{"compound": "SrLi2Pd", "space_group": "Cmcm", "method": "r2SCAN", "formation energy [eV atom⁻¹]": -0.32}
{"compound": "CaFeSn2", "space_group": "Cmcm", "method": "PBEsol", "formation energy [eV atom⁻¹]": -0.22}
{"compound": "ScCu2Zn", "space_group": "Pm-3m", "method": "PBEsol", "formation energy [eV atom⁻¹]": -0.21}
{"compound": "Ag2SiSe2S", "space_group": "Cmc21", "method": "PBEsol+D3(BJ)", "remark": "doubtful: it includes the strain energy of another functional's geometry", "formation energy [eV atom⁻¹]": -0.21}
{"compound": "PtMo2Te3Se3", "space_group": "R3", "method": "TM", "remark": "doubtful: it includes the strain energy of another functional's geometry", "formation energy [eV atom⁻¹]": -0.16}
{"compound": "Ti5Co4Al", "space_group": "P4/mmm", "method": "PBEsol", "formation energy [eV atom⁻¹]": -0.40}
{"compound": "PtCu3Al6", "space_group": "P3m1", "method": "SCAN", "remark": "doubtful: it includes the strain energy of another functional's geometry", "formation energy [eV atom⁻¹]": -0.54}
{"compound": "Lu2O", "space_group": "P-3m1", "method": "PBEsol", "formation energy [eV atom⁻¹]": -1.86}
{"compound": "Pb7S2SeTe4", "space_group": "R3m", "method": "PBEsol", "formation energy [eV atom⁻¹]": -0.43}
{"compound": "TiZrVTe6", "space_group": "Cm", "method": "PET-OMat-S (machine-learned potential)", "remark": "doubtful: it includes the strain energy of another functional's geometry", "formation energy [eV atom⁻¹]": -0.62}
{"compound": "BaBiAsO6", "space_group": "P312", "method": "HSE06", "formation energy [eV atom⁻¹]": -1.59}
{"compound": "W2TiVO8", "space_group": "Cmmm", "method": "HSE06", "remark": "not the ground state", "formation energy [eV atom⁻¹]": -2.43}
{"compound": "Cs2Ca2AsSb", "space_group": "P4mm", "method": "r2SCAN", "formation energy [eV atom⁻¹]": -1.03}
{"compound": "Ni2AuIn", "space_group": "Pm-3m", "method": "r2SCAN", "formation energy [eV atom⁻¹]": -0.05}
{"compound": "Hf3Ta2AlC2", "space_group": "P3m1", "method": "r2SCAN", "formation energy [eV atom⁻¹]": -0.58}
{"compound": "CaCoS2O8", "space_group": "C2/m", "method": "PBEsol", "formation energy [eV atom⁻¹]": -1.76}